Simulation summary

We ran HSE06 on r2SCAN geometries on a Ga atom (bonded to 5 O; 3.69 Å from the defect) at interstitial H (charge -1; as H on metal; nearest metals Zn at 1.7 Å, Zn at 1.7 Å, Ga at 3.1 Å, Ga at 3.2 Å and Ga at 3.4 Å) in amorphous Ga-Zn oxide (Ga:Zn = 1:1) (remark: such values missed their lab check; a learned potential made the glass; usually not the lowest form at this charge) and found that its quadrupole coupling C_Q of ⁷¹Ga is -20.1 MHz.

We ran HSE06 on r2SCAN geometries on a Ga atom (bonded to 4 O; 3.20 Å from the defect) at an O vacancy holding two H (charge +2; as one H on metal and a hydroxyl; the missing O was bonded to 4 Zn; nearest metals Zn at 1.8 Å, Zn at 2.1 Å, Zn at 2.7 Å, Zn at 2.9 Å and Ga at 3.5 Å) in amorphous oxide with a metal composition of In:Ga:Zn = 1:3:6 (remark: such values missed their lab check; a learned potential made the glass) and found that its quadrupole coupling C_Q of ⁷¹Ga is -16.7 MHz.

When a Ga atom (bonded to 4 O; 3.00 Å from the defect) at an O vacancy holding two H (charge 0; as two H on metals; the missing O was bonded to 2 Ga and 1 Zn; nearest metals Ga at 1.7 Å, Zn at 2.6 Å, Ga at 2.6 Å, Ga at 3.1 Å and Ga at 3.1 Å) in amorphous oxide with a metal composition of In:Ga:Zn = 1:2:1 is calculated with HSE06 on r2SCAN geometries (remark: such values missed their lab check; a learned potential made the glass; includes a lasting rearrangement of the glass), the quadrupole coupling C_Q of ⁷¹Ga is 7.6 MHz.

When a Ga atom (bonded to 4 O; 2.74 Å from the defect) at an O vacancy (charge +2; the missing O was bonded to 2 Ga; nearest metals Ga at 1.6 Å, Ga at 2.7 Å, Zn at 2.8 Å, Ga at 3.1 Å and In at 3.5 Å) in amorphous In-Ga-Zn oxide (In:Ga:Zn = 1:3:2) is calculated with HSE06 on r2SCAN geometries (remark: such values missed their lab check; a learned potential made the glass; includes a lasting rearrangement of the glass), the quadrupole coupling C_Q of ⁷¹Ga is -8.2 MHz.